Simulation summary

initially unpassivated, dimerized germanium (100) in the buckled p(2×2) structure, after adsorbing 0.8 sulfur atoms per nm², surface unit cell of 1.28 nm² by HSE06//r2SCAN+rVV10 (remark: r2SCAN+rVV10 missed its lab check on level shifts) => vacuum-referenced VBM of the slab's upper half -5.36 eV, LUMO energy of the top half of the slab with respect to the vacuum level -4.53 eV
initially bare (110) surface of rutile GeO2 after exchanging 8.4 oxygen atoms per square nanometer for 2 fluorine atoms apiece, surface unit cell of 1.07 nm² by r2SCAN+rVV10 (remark: sensitive to the slab's thickness) => vacuum-referenced VBM of the slab's upper half -9.76 eV, LUMO energy of the top half of the slab with respect to the vacuum level -6.32 eV
reconstructed, initially clean β-Si3N4(0001) surface with 9.3 adsorbed Cl atoms per nm², surface unit cell of 1.50 nm² by r2SCAN+rVV10 (remark: a rebuilt layer, which a real surface needn't reach) => vacuum-referenced VBM of the slab's upper half -6.78 eV, LUMO energy of the top half of the slab with respect to the vacuum level -3.12 eV
initially bare hexagonal La2O3(0001), after adsorbing 11.6 HCl per nm², 1.20 nm² cell by r2SCAN+rVV10 (remark: a rebuilt layer, which a real surface needn't reach) => vacuum-referenced VBM of the slab's upper half -7.38 eV, LUMO energy of the top half of the slab with respect to the vacuum level -3.10 eV
initially bare monoclinic WO3(001), after replacing 5.5 O per nm² by 2 F each, 1.08 nm² cell by HSE06//r2SCAN+rVV10 (remark: a rebuilt layer, which a real surface needn't reach) => vacuum-referenced VBM of the slab's upper half -10.23 eV, LUMO energy of the top half of the slab with respect to the vacuum level -7.00 eV
a rearranged form of bare monoclinic ZrO2(001), after adsorbing 11.2 HCl per nm², 1.07 nm² cell by HSE06//r2SCAN+rVV10 (remark: a rebuilt layer, which a real surface needn't reach) => vacuum-referenced VBM of the slab's upper half -8.89 eV, LUMO energy of the top half of the slab with respect to the vacuum level -4.34 eV
GaN(0001) slab with F at three per four uppermost Ga atoms, after 1.9 N per nm² were each swapped for 3 F, surface unit cell of 1.05 nm² by HSE06//r2SCAN+rVV10 (remark: the polar slab has an unscreened field) => vacuum-referenced VBM of the slab's upper half -8.77 eV, LUMO energy of the top half of the slab with respect to the vacuum level -4.69 eV
fluorinated anatase TiO2(101), with 5.2 terminal F and 5.2 bridging F per nm², after adsorbing 5.2 HF per nm², 1.16 nm² cell by HSE06//r2SCAN+rVV10 (remark: a rebuilt layer, which a real surface needn't reach) => vacuum-referenced VBM of the slab's upper half -10.03 eV, LUMO energy of the top half of the slab with respect to the vacuum level -6.00 eV